Relaxed structures from a DFT study of As on N's site at the perfect screw dislocation in BN (F-43m)

They can include metastable forms and reference structures, such as a clean host or a free molecule. Learned potentials proposed many of the starting structures, and made any amorphous part.

Carriers that the clean core traps (288 B and 288 N atoms, charge -1, net moment 0.1 μB), relaxed in r2SCAN:
576
Lattice="13.5706 -12.5353 1.2763 13.1723 12.5353 -1.2763 0 0 10.2107" pbc="T T T"
N 7.884 5.997 -0.608
B 9.375 6.502 -0.48
N 9.378 8.049 -0.456
N 10.878 3.887 -0.355
N 16.784 6.029 -0.356
B 18.265 6.558 -0.43
N 15.317 3.931 -0.273
B 12.352 4.42 -0.312
B 16.787 4.469 -0.327
N 12.346 5.983 -0.335
B 13.82 6.52 -0.31
N 13.813 8.083 -0.283
B 10.853 8.579 -0.34
B 15.283 8.622 -0.276
N 10.851 10.133 -0.252
N 13.874 1.823 -0.157
B 15.33 2.366 -0.191
N 15.263 10.188 -0.197
B 12.303 10.678 -0.168
N 12.475 -0.291 0.029
B 9.502 0.191 0.004
B 25.087 0.223 0.013
B 2.738 0.283 0.026
B 13.914 0.254 -0.019
B 16.921 -1.806 0.188
N 8.154 -0.387 0.245
B 7.045 0.39 0.244
N 2.706 1.851 0.169
N 11.049 -2.402 0.252
B 4.161 2.396 0.251
N 4.159 3.953 0.339
N 9.576 -4.486 0.456
B 19.948 -3.895 0.506
N 19.944 -2.335 0.456
B 8.085 -1.854 0.486
N 7.129 1.873 0.496
B 22.015 2.332 0.495
N 22.011 3.897 0.518
B 5.638 4.479 0.455
B 7.131 6.539 0.6
B 6.576 -3.896 0.769
N 6.573 -2.335 0.819
B 21.458 -1.853 0.789
N 20.501 1.875 0.783
B 8.644 2.332 0.784
N 8.639 3.896 0.759
B 19.009 4.479 0.821
N 10.122 5.972 0.843
N 19.012 6.031 0.799
N 5.087 -4.417 0.867
N 17.531 3.953 0.937
B 10.127 4.412 0.862
B 11.601 6.5 0.92
B 16.039 6.545 0.943
N 11.599 8.059 0.948
N 21.527 -0.388 1.032
B 20.416 0.39 1.031
B 17.534 2.395 1.025
N 13.101 3.905 0.997
B 14.571 4.444 0.993
N 14.565 6.008 0.966
N 16.032 8.108 0.967
B 13.067 8.598 1.004
B 3.55 -1.806 1.087
N 11.66 1.797 1.077
N 16.078 1.851 1.107
B 13.118 2.338 1.078
N 13.054 10.161 1.085
B 14.508 10.705 1.123
N 25.847 -0.292 1.247
B 16.11 0.283 1.25
N 10.293 -0.321 1.339
N 14.668 -0.263 1.298
N 3.492 -0.235 1.257
N 19.059 -0.209 1.283
B 11.716 0.223 1.263
B 22.873 0.19 1.274
B 0.543 0.253 1.295
B 4.923 0.318 1.335
B 14.707 -1.831 1.43
N 11.859 -10.738 1.476
B 13.316 -10.197 1.475
B 13.265 -3.938 1.548
N 13.252 -2.374 1.468
N 17.686 -2.326 1.543
B 10.298 -1.879 1.525
N 4.907 1.879 1.525
N 13.3 -8.63 1.555
B 14.769 -8.091 1.56
N 14.763 -6.528 1.586
B 11.799 -6.035 1.633
B 16.238 -5.99 1.609
N 11.797 -4.476 1.604
N 16.23 -4.428 1.585
B 17.708 -3.894 1.625
B 19.156 -1.789 1.569
N 22.798 1.778 1.608
B 10.326 -8.124 1.691
N 10.321 -6.563 1.71
N 8.839 -2.421 1.704
B 6.371 2.412 1.705
N 19.211 -6.505 1.754
B 8.83 -3.949 1.776
N 6.386 3.951 1.778
N 20.703 -4.443 1.869
B 7.883 4.441 1.948
B 21.254 4.441 1.882
N 7.884 5.997 1.945
B 7.33 -5.997 1.953
N 7.331 -4.442 1.96
B 22.202 -3.949 2.053
N 22.212 -2.422 2.124
B 19.744 2.412 2.124
N 19.757 3.952 2.051
B 9.375 6.502 2.073
B 18.265 6.558 2.123
N 9.378 8.049 2.097
B 4.336 -3.895 2.203
N 9.427 1.778 2.223
N 10.878 3.887 2.198
B 12.352 4.42 2.241
B 16.787 4.469 2.226
N 12.346 5.983 2.218
N 16.784 6.029 2.197
B 13.82 6.52 2.243
B 10.853 8.579 2.213
N 4.316 -2.326 2.284
B 23.67 -1.88 2.304
B 5.785 -1.789 2.258
N 18.279 1.878 2.304
B 10.893 2.315 2.277
N 15.317 3.931 2.279
N 13.813 8.083 2.269
B 15.283 8.622 2.277
N 10.851 10.133 2.301
N 13.874 1.823 2.396
B 15.33 2.366 2.361
N 15.263 10.188 2.356
B 12.303 10.678 2.384
N 1.297 -0.263 2.531
N 23.665 -0.322 2.49
N 5.689 -0.208 2.544
B 13.914 0.254 2.534
B 18.295 0.316 2.493
N 12.475 -0.291 2.582
N 16.862 -0.235 2.571
B 9.502 0.191 2.556
B 25.087 0.223 2.566
B 2.738 0.283 2.578
N 14.073 -10.712 2.709
B 15.528 -10.169 2.744
N 15.462 -2.348 2.749
B 12.501 -1.857 2.721
B 16.921 -1.806 2.741
N 2.706 1.851 2.721
B 11.091 -10.221 2.829
N 15.515 -8.604 2.826
N 14.012 -4.452 2.836
B 15.481 -3.913 2.828
N 11.049 -2.402 2.805
N 8.154 -0.387 2.797
B 7.045 0.39 2.796
B 4.161 2.396 2.804
N 11.076 -8.649 2.908
B 12.551 -8.116 2.864
B 16.985 -8.066 2.88
N 12.545 -6.552 2.888
N 16.983 -6.506 2.908
B 14.018 -6.015 2.862
B 11.051 -3.956 2.892
N 4.159 3.953 2.892
B 9.574 -6.033 3.033
B 18.464 -5.978 2.982
N 9.576 -4.486 3.008
N 18.459 -4.418 2.961
N 19.944 -2.335 3.009
B 8.085 -1.854 3.039
N 7.129 1.873 3.048
B 22.015 2.332 3.047
B 5.638 4.479 3.008
B 19.948 -3.895 3.059
N 22.011 3.897 3.071
N 8.083 -6.538 3.16
B 7.131 6.539 3.153
B 6.576 -3.896 3.322
B 21.457 -1.853 3.341
N 20.501 1.875 3.335
B 8.644 2.332 3.336
N 8.639 3.896 3.312
N 5.087 -4.417 3.42
N 6.573 -2.335 3.372
B 10.127 4.412 3.415
B 19.009 4.479 3.374
N 10.122 5.972 3.396
N 19.012 6.031 3.351
N 17.531 3.953 3.49
B 14.571 4.444 3.545
N 14.565 6.008 3.519
B 11.601 6.5 3.472
B 16.039 6.545 3.496
N 11.599 8.059 3.501
N 16.032 8.108 3.52
B 3.55 -1.806 3.64
N 21.527 -0.388 3.584
B 20.416 0.39 3.584
N 11.66 1.797 3.63
B 13.118 2.338 3.631
B 17.534 2.395 3.578
N 13.101 3.905 3.55
B 13.067 8.598 3.557
N 13.054 10.161 3.637
N 16.078 1.851 3.66
B 14.508 10.705 3.675
N 25.847 -0.292 3.8
N 3.492 -0.235 3.809
N 19.059 -0.209 3.835
B 11.716 0.223 3.816
B 22.873 0.19 3.826
B 0.543 0.253 3.848
B 16.11 0.283 3.803
N 10.293 -0.321 3.892
N 14.668 -0.263 3.85
B 4.923 0.318 3.888
N 11.859 -10.738 4.029
B 13.316 -10.197 4.028
N 13.252 -2.374 4.02
B 14.707 -1.831 3.982
N 13.3 -8.63 4.108
B 14.769 -8.091 4.112
N 14.763 -6.528 4.139
N 16.231 -4.427 4.138
B 13.265 -3.938 4.101
N 17.686 -2.326 4.096
B 10.298 -1.879 4.078
B 19.156 -1.789 4.122
N 4.907 1.879 4.077
B 10.326 -8.124 4.243
B 11.799 -6.035 4.186
B 16.238 -5.99 4.162
N 11.797 -4.476 4.157
B 17.708 -3.894 4.178
N 22.798 1.778 4.16
N 10.321 -6.563 4.262
N 19.211 -6.505 4.306
B 8.83 -3.949 4.328
N 8.839 -2.421 4.257
B 6.371 2.412 4.258
N 6.386 3.951 4.331
N 20.703 -4.443 4.421
B 21.254 4.441 4.434
B 7.33 -5.997 4.505
N 7.331 -4.442 4.513
B 7.883 4.441 4.5
N 7.884 5.997 4.498
B 22.202 -3.949 4.606
N 19.757 3.952 4.604
B 9.375 6.502 4.625
N 9.378 8.049 4.649
N 22.212 -2.422 4.677
B 19.744 2.412 4.677
N 16.784 6.029 4.75
B 18.265 6.557 4.675
B 4.336 -3.895 4.756
N 4.316 -2.326 4.837
B 5.785 -1.789 4.81
N 9.427 1.778 4.775
B 10.893 2.315 4.83
N 10.878 3.887 4.75
N 15.317 3.931 4.832
B 12.352 4.42 4.794
B 16.787 4.469 4.778
N 12.346 5.983 4.77
B 13.82 6.52 4.796
N 13.813 8.083 4.822
B 10.853 8.579 4.766
B 15.283 8.622 4.829
B 23.67 -1.88 4.856
N 13.874 1.823 4.949
N 18.279 1.878 4.857
B 15.33 2.366 4.914
N 10.851 10.133 4.853
N 15.263 10.188 4.909
B 12.303 10.678 4.937
N 23.665 -0.322 5.043
B 18.295 0.316 5.045
N 1.297 -0.263 5.084
N 12.475 -0.291 5.134
N 5.689 -0.208 5.096
N 16.862 -0.235 5.124
B 9.502 0.191 5.109
B 25.087 0.223 5.119
B 2.738 0.283 5.131
B 13.914 0.254 5.087
N 14.073 -10.712 5.262
B 15.528 -10.169 5.297
N 15.462 -2.348 5.302
B 12.501 -1.857 5.274
B 16.921 -1.806 5.294
N 8.154 -0.387 5.35
B 7.045 0.39 5.349
N 2.706 1.851 5.274
B 11.091 -10.221 5.382
N 15.515 -8.604 5.378
B 12.551 -8.116 5.417
B 16.985 -8.066 5.432
N 12.545 -6.552 5.44
B 14.018 -6.015 5.415
N 14.012 -4.452 5.389
B 11.051 -3.956 5.445
B 15.481 -3.913 5.381
N 11.049 -2.402 5.357
B 4.161 2.396 5.356
N 4.159 3.953 5.444
N 11.076 -8.649 5.461
N 16.983 -6.506 5.461
B 18.464 -5.978 5.535
N 18.459 -4.418 5.514
B 9.574 -6.034 5.585
N 9.576 -4.486 5.561
B 19.948 -3.895 5.612
N 19.944 -2.335 5.561
B 8.085 -1.854 5.592
N 7.129 1.873 5.601
B 22.015 2.332 5.6
N 22.011 3.897 5.623
B 5.638 4.479 5.56
N 8.083 -6.538 5.713
B 7.131 6.539 5.705
B 6.576 -3.896 5.875
N 6.573 -2.335 5.925
B 21.458 -1.854 5.894
N 20.501 1.875 5.888
B 8.644 2.332 5.889
N 8.639 3.896 5.865
B 19.009 4.479 5.927
N 10.122 5.972 5.948
N 19.012 6.031 5.904
N 5.087 -4.417 5.973
N 17.531 3.953 6.042
B 10.127 4.412 5.968
B 11.601 6.5 6.025
B 16.039 6.545 6.048
N 21.527 -0.388 6.137
B 20.416 0.39 6.138
B 17.534 2.395 6.131
N 13.101 3.905 6.103
B 14.571 4.444 6.098
N 14.565 6.008 6.072
N 11.599 8.059 6.054
N 16.032 8.108 6.072
B 13.067 8.598 6.109
B 3.55 -1.806 6.192
N 11.66 1.797 6.182
N 16.078 1.851 6.213
B 13.118 2.338 6.183
N 13.054 10.161 6.19
B 14.508 10.705 6.228
N 10.293 -0.321 6.445
N 14.668 -0.263 6.403
N 25.847 -0.292 6.353
N 3.492 -0.235 6.362
N 19.059 -0.209 6.388
B 11.716 0.223 6.368
B 22.873 0.19 6.379
B 0.543 0.253 6.4
B 4.923 0.318 6.441
B 16.11 0.283 6.355
B 14.707 -1.831 6.535
N 11.859 -10.738 6.581
B 13.316 -10.197 6.58
N 13.252 -2.374 6.573
N 17.686 -2.326 6.649
B 10.298 -1.879 6.631
N 4.907 1.879 6.63
N 13.3 -8.63 6.661
B 14.769 -8.091 6.665
N 14.763 -6.528 6.691
B 11.799 -6.035 6.738
B 16.238 -5.99 6.715
N 11.797 -4.476 6.71
N 16.231 -4.428 6.691
B 13.265 -3.938 6.654
B 17.708 -3.894 6.731
B 19.157 -1.789 6.675
N 22.798 1.778 6.713
B 10.326 -8.124 6.796
N 10.321 -6.563 6.815
N 8.839 -2.421 6.81
B 6.371 2.412 6.81
N 19.211 -6.505 6.859
B 8.83 -3.949 6.881
N 6.386 3.951 6.884
N 20.703 -4.443 6.974
B 21.254 4.441 6.987
B 7.33 -5.997 7.058
N 7.331 -4.442 7.065
B 7.883 4.441 7.053
N 7.884 5.997 7.05
B 22.202 -3.949 7.158
N 22.212 -2.422 7.229
B 19.744 2.411 7.23
N 19.757 3.952 7.156
B 9.375 6.502 7.178
B 18.265 6.557 7.228
N 9.378 8.049 7.202
B 4.336 -3.895 7.308
N 9.427 1.778 7.328
N 10.878 3.887 7.303
B 12.352 4.42 7.346
B 16.787 4.469 7.331
N 12.346 5.983 7.323
N 16.784 6.029 7.302
B 13.82 6.52 7.348
B 10.853 8.579 7.319
N 4.316 -2.326 7.39
B 23.67 -1.88 7.409
B 5.785 -1.789 7.363
N 18.279 1.878 7.409
B 10.893 2.315 7.382
N 15.317 3.931 7.385
N 13.813 8.083 7.375
B 15.283 8.622 7.382
N 10.851 10.133 7.406
N 13.874 1.823 7.501
B 15.33 2.366 7.467
N 15.263 10.188 7.461
B 12.303 10.678 7.49
N 1.297 -0.263 7.636
N 23.665 -0.322 7.595
N 5.689 -0.208 7.649
B 13.914 0.254 7.639
B 18.295 0.316 7.598
N 12.475 -0.291 7.687
N 16.862 -0.235 7.677
B 9.502 0.191 7.662
B 25.087 0.223 7.671
B 2.738 0.283 7.684
N 14.073 -10.712 7.815
B 15.528 -10.169 7.849
B 12.501 -1.857 7.826
B 16.921 -1.806 7.846
N 2.706 1.851 7.827
B 11.091 -10.221 7.934
N 15.515 -8.604 7.931
N 14.012 -4.452 7.941
B 15.481 -3.913 7.934
N 11.049 -2.402 7.91
N 15.462 -2.348 7.854
N 8.154 -0.387 7.903
B 7.045 0.39 7.902
B 4.161 2.396 7.909
N 11.076 -8.649 8.013
B 12.55 -8.116 7.97
B 16.985 -8.066 7.985
N 12.545 -6.552 7.993
N 16.983 -6.506 8.013
B 14.018 -6.015 7.967
B 11.051 -3.956 7.997
N 4.159 3.953 7.997
B 9.574 -6.034 8.138
B 18.464 -5.978 8.088
N 9.576 -4.486 8.114
N 18.459 -4.418 8.066
N 19.944 -2.335 8.114
B 8.085 -1.854 8.144
B 5.638 4.479 8.113
B 19.948 -3.895 8.164
N 7.129 1.873 8.154
B 22.015 2.332 8.153
N 22.011 3.897 8.176
N 8.083 -6.538 8.266
B 7.131 6.539 8.258
B 6.576 -3.896 8.427
B 21.458 -1.853 8.446
N 20.501 1.875 8.441
B 8.644 2.332 8.441
N 8.639 3.896 8.417
N 5.087 -4.417 8.525
N 6.573 -2.335 8.477
B 10.127 4.412 8.52
B 19.009 4.479 8.479
N 10.122 5.972 8.501
N 19.012 6.031 8.457
N 17.531 3.953 8.595
N 14.565 6.008 8.624
B 11.601 6.5 8.578
B 16.039 6.545 8.601
N 11.599 8.059 8.606
N 16.032 8.108 8.625
B 3.55 -1.806 8.745
N 21.527 -0.388 8.689
B 20.416 0.39 8.693
N 11.66 1.797 8.735
B 13.118 2.338 8.736
B 17.534 2.395 8.683
N 13.101 3.905 8.655
B 14.571 4.444 8.651
B 13.067 8.598 8.662
N 13.054 10.161 8.743
N 16.078 1.851 8.765
B 14.508 10.705 8.781
N 25.847 -0.292 8.905
N 3.492 -0.235 8.915
N 19.058 -0.209 8.941
B 11.716 0.223 8.921
B 22.873 0.19 8.932
B 16.11 0.283 8.908
N 10.293 -0.321 8.997
N 14.668 -0.263 8.955
B 0.543 0.253 8.953
B 4.923 0.318 8.993
N 11.859 -10.738 9.134
B 13.316 -10.197 9.133
N 13.252 -2.375 9.126
B 14.707 -1.831 9.088
N 13.3 -8.63 9.213
B 14.769 -8.091 9.218
N 14.763 -6.528 9.244
N 16.23 -4.428 9.243
B 13.265 -3.938 9.206
N 17.686 -2.326 9.201
B 10.298 -1.879 9.183
B 19.156 -1.789 9.227
N 4.907 1.879 9.183
B 10.326 -8.124 9.349
B 11.799 -6.035 9.291
B 16.238 -5.99 9.267
N 11.797 -4.476 9.262
B 17.708 -3.894 9.283
N 22.798 1.778 9.266
N 10.321 -6.563 9.368
N 19.211 -6.505 9.412
B 8.83 -3.949 9.434
N 8.839 -2.421 9.362
B 6.371 2.412 9.363
N 6.386 3.951 9.436
N 20.703 -4.443 9.527
B 21.254 4.441 9.54
B 7.33 -5.997 9.611
N 7.331 -4.442 9.618
B 7.883 4.441 9.606
B 22.202 -3.949 9.711
N 19.757 3.952 9.709
N 22.212 -2.422 9.782
B 19.744 2.412 9.782
B 4.336 -3.895 9.861
N 4.316 -2.326 9.943
B 5.785 -1.789 9.916
N 9.427 1.778 9.88
B 10.893 2.315 9.935
B 23.67 -1.88 9.962
N 18.279 1.878 9.962
N 23.665 -0.322 10.148
N 1.297 -0.263 10.189
N 5.689 -0.208 10.202
N 16.862 -0.235 10.229
B 18.295 0.316 10.151
N 14.073 -10.712 10.367
B 15.528 -10.169 10.402
N 15.462 -2.348 10.407
B 12.501 -1.857 10.379
B 11.091 -10.221 10.487
N 15.515 -8.604 10.484
B 12.55 -8.116 10.522
B 16.985 -8.066 10.538
N 12.545 -6.552 10.546
B 14.018 -6.015 10.52
N 14.012 -4.452 10.494
B 15.481 -3.913 10.486
N 11.076 -8.649 10.566
N 16.983 -6.506 10.566
B 18.464 -5.978 10.64
N 18.459 -4.418 10.619
B 11.051 -3.956 10.55
B 9.574 -6.033 10.691
N 8.083 -6.538 10.818
